DFT results

[r²SCAN] PrCu2Ge2 (space group I4/mmm): mean Bader effective charge Q_B of Pr = 1.54 e, mean Bader effective charge Q_B of Cu = -0.17 e, mean Bader effective charge Q_B of Ge = -0.60 e
[r²SCAN] Mn3Pd12Sn (space group P4/mmm): mean Bader effective charge Q_B of Mn = 0.97 e, mean Bader effective charge Q_B of Pd = -0.32 e, mean Bader effective charge Q_B of Sn = 0.89 e
[r²SCAN] Rb3Sr2BiO6 (space group C2/m): mean Bader effective charge Q_B of Rb = 0.82 e, mean Bader effective charge Q_B of Sr = 1.58 e, mean Bader effective charge Q_B of Bi = 2.44 e, mean Bader effective charge Q_B of O = -1.34 e
[r2SCAN+rVV10] C15H11ClO2 (space group P21): mean Bader effective charge Q_B of C = 0.12 e, mean Bader effective charge Q_B of H = 0.07 e, mean Bader effective charge Q_B of O = -1.20 e, mean Bader effective charge Q_B of Cl = -0.24 e
[r²SCAN] Ac2PH2Cl (space group P-3m1): mean Bader effective charge Q_B of Ac = 1.98 e, mean Bader effective charge Q_B of P = -1.77 e, mean Bader effective charge Q_B of H = -0.68 e, mean Bader effective charge Q_B of Cl = -0.83 e
[r2SCAN+rVV10] KCeSe4 (space group P4/nbm): mean Bader effective charge Q_B of K = 0.81 e, mean Bader effective charge Q_B of Ce = 1.78 e, mean Bader effective charge Q_B of Se = -0.65 e
[r²SCAN] Co4Cu (space group I4/m): mean Bader effective charge Q_B of Co = 0.04 e, mean Bader effective charge Q_B of Cu = -0.14 e
[r²SCAN] Sc3C2 (space group R-3c): mean Bader effective charge Q_B of Sc = 1.61 e, mean Bader effective charge Q_B of C = -2.42 e
[r²SCAN] Ca2Au9Zn3 (space group C222): mean Bader effective charge Q_B of Ca = 1.48 e, mean Bader effective charge Q_B of Au = -0.52 e, mean Bader effective charge Q_B of Zn = 0.57 e
[r2SCAN+rVV10] CeYH2Br4 (space group P-6m2): mean Bader effective charge Q_B of Ce = 1.86 e, mean Bader effective charge Q_B of Y = 2.03 e, mean Bader effective charge Q_B of H = -0.62 e, mean Bader effective charge Q_B of Br = -0.66 e
[r²SCAN] La6Au2In (space group Immm): mean Bader effective charge Q_B of La = 0.92 e, mean Bader effective charge Q_B of Au = -1.84 e, mean Bader effective charge Q_B of In = -1.86 e
[r²SCAN] NiAuZn (space group Cm): mean Bader effective charge Q_B of Ni = 0.07 e, mean Bader effective charge Q_B of Au = -0.59 e, mean Bader effective charge Q_B of Zn = 0.52 e
[r²SCAN] cubic Laves phase YCo2 (space group Fd-3m): mean Bader effective charge Q_B of Y = 1.45 e, mean Bader effective charge Q_B of Co = -0.73 e
[r²SCAN] perovskite NaSbO3 (space group Pnma): mean Bader effective charge Q_B of Na = 0.88 e, mean Bader effective charge Q_B of Sb = 3.14 e, mean Bader effective charge Q_B of O = -1.34 e
[r2SCAN+rVV10] C12H14N2O6S (space group C2/c): mean Bader effective charge Q_B of C = 0.48 e, mean Bader effective charge Q_B of H = 0.07 e, mean Bader effective charge Q_B of O = -1.24 e, mean Bader effective charge Q_B of N = -1.40 e, mean Bader effective charge Q_B of S = 3.56 e
[r²SCAN] Ti2FePt2CuAl2 (space group P-4m2): mean Bader effective charge Q_B of Ti = 1.48 e, mean Bader effective charge Q_B of Fe = -0.51 e, mean Bader effective charge Q_B of Pt = -2.69 e, mean Bader effective charge Q_B of Cu = -0.59 e, mean Bader effective charge Q_B of Al = 1.76 e
[r²SCAN] BaAcF5 (space group C2/c): mean Bader effective charge Q_B of Ba = 1.74 e, mean Bader effective charge Q_B of Ac = 2.47 e, mean Bader effective charge Q_B of F = -0.84 e
[r²SCAN] TiNb2Ga (space group P4/mmm): mean Bader effective charge Q_B of Ti = 1.07 e, mean Bader effective charge Q_B of Nb = 0.03 e, mean Bader effective charge Q_B of Ga = -1.13 e
[r²SCAN] Ba2Au7Zn (space group P-4m2): mean Bader effective charge Q_B of Ba = 1.42 e, mean Bader effective charge Q_B of Au = -0.46 e, mean Bader effective charge Q_B of Zn = 0.36 e
[r²SCAN] La6Pd13Zn4 (space group Im-3m): mean Bader effective charge Q_B of La = 1.50 e, mean Bader effective charge Q_B of Pd = -0.73 e, mean Bader effective charge Q_B of Zn = 0.13 e
[r²SCAN] Y6Ru5Cu (space group Cmmm): mean Bader effective charge Q_B of Y = 1.50 e, mean Bader effective charge Q_B of Ru = -1.60 e, mean Bader effective charge Q_B of Cu = -1.01 e
[r²SCAN] Ac3MgAlS7 (space group P63): mean Bader effective charge Q_B of Mg = 1.69 e, mean Bader effective charge Q_B of Al = 2.35 e, mean Bader effective charge Q_B of Ac = 2.12 e, mean Bader effective charge Q_B of S = -1.49 e
[r²SCAN] Zr2TiGa2 (space group P4/mbm): mean Bader effective charge Q_B of Zr = 1.21 e, mean Bader effective charge Q_B of Ti = 0.79 e, mean Bader effective charge Q_B of Ga = -1.61 e
[r²SCAN] Na3Rh3TiS8 (space group R-3m): mean Bader effective charge Q_B of Na = 0.86 e, mean Bader effective charge Q_B of Rh = 0.65 e, mean Bader effective charge Q_B of Ti = 1.91 e, mean Bader effective charge Q_B of S = -0.81 e